[DD-PBE0 on HSE06 geometries] m-hafnium dioxide, Nᵢ–Nb_Hf complex, charge +1, spin 1/2, about C1 symmetry, nucleus: O with 2 Hf at 2.06 Å and 1 Nb at 2.10 Å, 2.6 Å from the atom with the most spin (remark: this charge is never the stable one): Fermi contact hyperfine coupling a_iso of ¹⁷O = -7.47 MHz, uniaxial hyperfine constant b of the oxygen-17 nucleus (A∥ = a + 2b) = -4.72 MHz, ¹⁷O CQ = -1.60 MHz, spin density integrated over the atom's Voronoi cell = 0.026 electrons
[PBEsol on HSE06 geometries] m-zirconium oxide, Bi_Zr, charge 0, spin 1/2, about C1 symmetry, nucleus: O with 3 Zr at 2.16 to 2.27 Å and 1 Bi at 2.28 Å, 2.28 Å from the atom with the most spin (remark: this charge is never the stable one): Fermi contact hyperfine coupling a_iso of ¹⁷O = -17.3 MHz, uniaxial hyperfine constant b of the oxygen-17 nucleus (A∥ = a + 2b) = -13.8 MHz, ¹⁷O CQ = -1.94 MHz, spin density integrated over the atom's Voronoi cell = 0.091 electrons
[PBEsol on HSE06 geometries] monoclinic gallia, Gaᵢ–Ca_Ga complex, charge +1, spin 1/2, on the Ga site with 6 O at a mean 2.00 Å, about C1 symmetry, nucleus: O with 3 Ga at 1.86 to 1.99 Å, 2.96 Å from the atom with the most spin (remark: this charge is never the stable one): Fermi contact hyperfine coupling a_iso of ¹⁷O = -82.0 MHz, uniaxial hyperfine constant b of the oxygen-17 nucleus (A∥ = a + 2b) = -11.6 MHz, ¹⁷O CQ = 5.62 MHz, spin density integrated over the atom's Voronoi cell = 0.082 electrons
[HSE06] α-Al2O3 [R-3c], Hf on Al's site next to N on O's site, charge +1, spin 1/2, about C1 symmetry, nucleus: O with 4 Al at 1.85 to 2.02 Å, 2.62 Å from the atom with the most spin: Fermi contact hyperfine coupling a_iso of ¹⁷O = -15.4 MHz, uniaxial hyperfine constant b of the oxygen-17 nucleus (A∥ = a + 2b) = -7.90 MHz, ¹⁷O CQ = 2.31 MHz, η = 0.52, spin density integrated over the atom's Voronoi cell = 0.044 electrons, s-orbital spin population in the atom's PAW sphere = 0.002 electrons